Simulation summary

r2SCAN meta-GGA predicts that HfRuPtAl (I-4m2) has a mean atoms-in-molecules (AIM) charge on Hf of 1.75 e, a mean atoms-in-molecules (AIM) charge on Ru of -1.38 e, a mean atoms-in-molecules (AIM) charge on Pt of -2.09 e and a mean atoms-in-molecules (AIM) charge on Al of 1.71 e.
r2SCAN meta-GGA predicts that Ag2RhIn (P4/mmm) has a mean atoms-in-molecules (AIM) charge on Ag of -0.09 e, a mean atoms-in-molecules (AIM) charge on Rh of -0.45 e and a mean atoms-in-molecules (AIM) charge on In of 0.63 e.